DFT results

| Compound | Symmetry | Case | Method | Remark | CBM depth below vacuum [eV] | measured |
|---|---|---|---|---|---|---|
| Ba3Sc2O6(103) surface | I4/mmm | terminated by Ba over 2 O, from the bulk band edges | HSE06 | - | 0.39 | - |
| linnaeite (Co3S4) | - | (311) surface, terminated by 3 S over S, from the bulk band edges | r2SCAN | - | 5.30 | - |
| hexagonal La2O3(0001) surface | P-3m1 | terminated by O over La, from the bulk band edges | HSE06 | - | 1.02 | La2O3 (P-3m1): electron affinity 1.9 eV |
| C20H26O16Zn2 | P-1 | (1-10) surface, ending in HO (out of CH3O2) over H3O, from the bulk band edges | r²SCAN+rVV10 | - | 2.86 | - |
| BaMg2FeH8(0001) surface | P-3m1 | terminated by H over Ba, from the bulk band edges | HSE06 | - | 1.64 | - |
| K3Os(SO2)(CN)4·H2O | P-1 | (010) surface, ending in ONH over H, from the bulk band edges | HSE06 | - | 2.77 | - |
| Bi2Cu2O2TeSe(101) surface | P4mm | terminated by Bi over O, from the bulk band edges | HSE06 | - | 3.43 | - |
| GaGeTe(0001) surface | R-3m | terminated by Te over Ga, from the bulk band edges | HSE06 | - | 3.80 | - |
| BeCdSn2P4(101) surface | I-4 | terminated by half a plane of Cd over P, from the bulk band edges | r2SCAN | - | 3.80 | - |
| Ca5GeSe6 | C2/m | (10-1) surface, ending in Ca5GeSe6 over Ca5GeSe6, from the bulk band edges | r²SCAN+rVV10 | - | 2.38 | - |
| Cs3HgBr5(011) surface | Pnma | terminated by Br over Br and Cs, from the bulk band edges | r²SCAN+rVV10 | - | 3.66 | - |
| NaCaMn2(HPO4)2(PO4) | C2/c | (10-1) surface, terminated by O (out of MnPO2) over O, MnPO (out of MnPO2) and O, from the bulk band edges | HSE06 | - | 1.72 | - |
| KNaGdNbO5(101) surface | P4/nmm | terminated by half a plane of Na over 2 O, from the bulk band edges | r2SCAN | - | 0.53 | - |
| K4Ti3S14(10-1) surface | C2/c | terminated by S over K, from the bulk band edges | HSE06 | - | 2.97 | - |
| Ag2Ga2Se3S(110) surface | C2 | terminated by Ag over Se, from the bulk band edges | r2SCAN | - | 4.44 | - |
| NaCdSb(101) surface | Pnma | terminated by NaSb over Na, from the bulk band edges | r²SCAN+rVV10 | - | 3.22 | - |
| Mg2SnSiP4(110) surface | I-4 | terminated by P over MgSn, from the bulk band edges | HSE06 | - | 3.54 | - |
| Ge8Se7S(1-12) surface | P-1 | terminated by 4 Se over Se3S, from the bulk band edges | HSE06 | - | 4.02 | - |
| As5Te7I(10-1) surface | Cm | terminated by I over Te, from the bulk band edges | r²SCAN+rVV10 | - | 4.49 | - |
| Sm2Ta2O7Cl2 | C2/m | (001) surface, ending in O over SmO2, from the bulk band edges | HSE06 | 4f levels left out | 3.03 | - |
| wurtzite CdS | P63mc | (11-20) surface, ending in CdS over CdS, from the bulk band edges | HSE06 | - | 4.42 | CdS (P63mc): electron affinity 4.5 eV |
| SrAlNbO5(001) surface | C2/c | terminated by half a plane of SrAlO over O, from the bulk band edges | r2SCAN | - | 2.75 | - |
| C15H12CoN6O3(100) surface | P-1 | terminated by N (out of CNH2) over N, C (out of C3NH), C, C, 2 C, H, C2NH (out of C3NH), C, C, NH, CH2 (out of CNH2) and H, from the bulk band edges | HSE06 | - | 3.02 | - |
| BaY2S4(100) surface | Pnma | terminated by Ba over S, from the bulk band edges | r²SCAN+rVV10 | - | 2.45 | - |